First-principles data

According to r2SCAN, a Ga atom (bonded to 5 O; 3.59 Å from the defect) at an O vacancy holding one H (charge +1; as H on metal; the missing O was bonded to 3 In and 1 Zn; nearest metals In at 2.1 Å, In at 2.3 Å, In at 2.4 Å, Zn at 2.4 Å and Zn at 3.0 Å) in InGaZnO4 with an amorphous structure (remark: such values missed their lab check; a learned potential made the glass) has a quadrupole coupling C_Q of ⁷¹Ga of -19.4 MHz and a field-gradient asymmetry η of 0.42.